formula & space group & system & lab value & method & remark & result \\
\hline
ZrNb3C2N2 & Pm, #6 & in the unit cell of TaNb3C2N2 & - & LAK & - & density of states within about 0.2 eV of the Fermi energy 0.488 states/eV per atom \\
NbO2 & I41/amd, #141 & - & - & SCAN & - & density of states within about 0.2 eV of the Fermi energy 0.237 states/eV per atom \\
S & Pm-3m, #221 & ε = +1.5% along [111], all other strain components zero & - & AM05 & - & density of states within about 0.2 eV of the Fermi energy 0.453 states/eV per atom; mean Fermi velocity ⟨vF⟩ 14.99 10⁵ m/s \\
AlCo6InN2 & P4/mmm, #123 & in the unit cell of ScCo6InN2 & - & DFT (PBE) & - & density of states within about 0.2 eV of the Fermi energy 0.656 states/eV per atom; spin polarization ratio near the Fermi energy -26.81 %; maximum atom-resolved spin moment 0.899 μB \\
NiPd & R-3m, #166 & - & - & DFT-LDA & - & density of states within about 0.2 eV of the Fermi energy 1.637 states/eV per atom; mean Fermi velocity ⟨vF⟩ 2.905 10⁵ m/s; spin polarization ratio near the Fermi energy -70.79 %; maximum atom-resolved spin moment 0.759 μB \\
CaCu5-type LaNi5 & - & (0001)-plane biaxial strain: -1% & - & DFT-LDA & - & density of states within about 0.2 eV of the Fermi energy 0.979 states/eV per atom; spin polarization ratio near the Fermi energy -24.52 %; maximum atom-resolved spin moment 0.288 μB; E_strain 2.381 meV atom⁻¹; average in-plane stress (tensile positive) -3.051 GPa \\
Ag3As & Pmm2, #25 & - & - & DFT (PBEsol) & - & density of states within about 0.2 eV of the Fermi energy 0.290 states/eV per atom \\
alpha-MnTe & - & ε = +1% along [1-100], all other strain components zero & - & DFT (PBE) & doubtful & density of states within about 0.2 eV of the Fermi energy 0.154 states/eV per atom \\
IrRhAl & P3m1, #156 & - & - & WC & - & density of states within about 0.2 eV of the Fermi energy 0.855 states/eV per atom; mean Fermi velocity ⟨vF⟩ 3.394 10⁵ m/s \\
Zr2InSi & P63/mmc, #194 & - & - & DFT (PBEsol) & - & density of states within about 0.2 eV of the Fermi energy 0.607 states/eV per atom \\
CoNiGe4 & R-3m, #166 & uniaxial strain ε = -0.5% along [0001] & - & DFT (PBEsol) & - & density of states within about 0.2 eV of the Fermi energy 0.340 states/eV per atom; E_strain 0.174 meV atom⁻¹; uniaxial stress (tension positive) -0.672 GPa \\
B19 MoIr & - & uniaxial strain ε = +2% along [010] & - & DFT (PBEsol) & - & density of states within about 0.2 eV of the Fermi energy 0.679 states/eV per atom; mean Fermi velocity ⟨vF⟩ 5.616 10⁵ m/s; E_strain 9.870 meV atom⁻¹; uniaxial stress (tension positive) 10.47 GPa \\
hcp Co & - & - & ordered moment 1.72 μB (for Co, 0 K, neutron diffraction) & DFT-LDA & - & density of states within about 0.2 eV of the Fermi energy 0.908 states/eV per atom; mean Fermi velocity ⟨vF⟩ 3.325 10⁵ m/s; spin polarization ratio near the Fermi energy -52.39 %; maximum atom-resolved spin moment 1.568 μB \\
InS & F-43m, #216 & - & - & DFT (PBEsol) & - & density of states within about 0.2 eV of the Fermi energy 0.575 states/eV per atom; mean Fermi velocity ⟨vF⟩ 4.705 10⁵ m/s; energy per atom referenced to the Pnnm structure 313.0 meV atom⁻¹ \\
SnSTe & - & 2D form, biaxially strained in plane by -0.5% & - & DFT (PBE) & doubtful & density of states within about 0.2 eV of the Fermi energy 0.251 states/eV per atom \\
HfTiSi2 & Pmc21, #26 & uniaxial strain ε = +1.2% along [100] & - & DFT (r2SCAN) & - & density of states within about 0.2 eV of the Fermi energy 0.237 states/eV per atom \\